bare (0001) face of beta-Si3N4, N atom (bonded to 2 C and Sn, and to Si of the surface; one of 2 alike) of intact adsorbed Sn(NMe2)4, areal coverage of 0.67 per square nanometer by PBEsol ΔSCF on r2SCAN+rVV10 geometries (remark: not checked against measurements; the surface is metastable, as it has a lower form) -> XPS chemical shift of N 1s relative to nitrogen bonded to 2 C and Sn in gaseous tetrakis(dimethylamino)tin 1.62 eV
α-cristobalite SiO2(101) surface with 4.9 single silanol groups per nm², N atom (in C4H11GaN2; bonded to 2 C and Ga; accepting an H bond from O; one of 2 alike) of the adsorbed product of the step O-Ga(NMe2)2* + H → O-Ga(NMe2)(NMeCH2)* + H2 (earlier: Ga(NMe2)3 monomer binds at O-H and loses NMe2 as HNMe2), areal coverage of 0.61 per square nanometer by r2SCAN ΔSCF on r2SCAN+rVV10 geometries (remark: not checked against measurements; the product may have lower forms) -> core-level N 1s binding-energy shift (relative to N bonded to 2 C and Ga in gaseous Ga(NMe2)3) 0.73 eV, initial-state part of the N 1s shift (relative to N bonded to 2 C and Ga in gaseous Ga(NMe2)3) 1.24 eV, final-state (screening) part of the N 1s shift (relative to N bonded to 2 C and Ga in gaseous Ga(NMe2)3) -0.51 eV